DFT results

Task: estimate the DFT-HSE06 result for N_C-P_C in 4H-silicon carbide (lowest-energy configuration for each charge state) (remark: a charge isn't stable at this strain; not checked against measurements).
Answer: E_form(ε_biax = +2%) − E_form(ε_biax = 0), (001) plane, q = +1, E_F = E_V -402 meV

Task: estimate the DFT-HSE06 result for Ga_Al-v_O in theta-alumina (lowest-energy configuration for each charge state) (remark: the supercell may bias an open shell's anisotropy; a charge isn't stable at this strain; not checked against measurements).
Answer: E_form(ε_biax = +2%) − E_form(ε_biax = 0), (001) plane, q = -1, E_F = E_V -41 meV